{"formula": "Ni4AuIn", "sg": "#12", "case": "under 7.5 GPa pressure", "xc": "BEEF-vdW", "calculated band gap [eV]": 0.00}
{"formula": "TaP", "sg": "I41md", "case": "-1.5% biaxial strain in the (100) plane", "xc": "LDA", "reflectance at 589 nm [%]": 48.78, "refractive index at 589 nm": 4.160, "extinction coefficient at 589 nm": 2.421, "refractive index at 193 nm": 2.561, "extinction coefficient at 193 nm": 2.646}
{"formula": "HfNb2P", "sg": "#63", "xc": "r²SCAN", "lattice constant a [Å]": 3.505, "lattice constant b [Å]": 9.892, "lattice constant c [Å]": 8.008, "density [g/cm³]": 9.457, "mean distance to the nearest neighbour [Å]": 2.590, "shortest distance from Nb to its first shell of neighbours [Å]": 2.542}
{"formula": "C17H10N5O8Se4", "sg": "#2", "case": "same cell size and shape as C17H10N5O8S4", "xc": "rMS-RPBEl", "remark": "doubtful", "electron effective mass [m_e]": 5.83}
{"formula": "Sr2FeZnO6", "sg": "#225", "case": "under 9 GPa pressure", "xc": "LDA", "density of states within about 0.2 eV of the Fermi level [states/eV per atom]": 0.487, "spin polarisation near the Fermi level [%]": -60.39, "largest spin moment on one atom [μB]": 2.124}
{"formula": "BaRhO6Br", "sg": "#149", "xc": "r²SCAN", "remark": "doubtful: two programs disagree under PBEsol", "electron effective mass [m_e]": 2.02}
{"formula": "TaRu", "sg": "P4/mmm", "case": "-1.5% uniaxial strain along [001]", "xc": "HSE06", "calculated band gap [eV]": 0.00}
{"formula": "KVN2", "sg": "Fd-3m", "xc": "HSE06", "volume [Å³/atom]": 17.1}
{"formula": "Cd6S5Se", "sg": "#160", "case": "under 2 GPa pressure", "xc": "PBEsol", "electron effective mass [m_e]": 0.10}
{"formula": "Sc2CoRh3Sn2", "sg": "#69", "case": "+3% [100] uniaxial strain, lateral dimensions fixed", "xc": "HSE12s", "calculated band gap [eV]": 0.00}
{"formula": "HgZnS2", "sg": "R3m", "xc": "r²SCAN", "hole mass (harmonic mean over directions) [m_e]": 0.261}
{"formula": "stannite Cu2ZnSiTe4", "sg": "I-42m", "xc": "LDA", "calculated smallest direct gap [eV]": 0.179, "lab value": "band gap = 1.47 eV (tetragonal)"}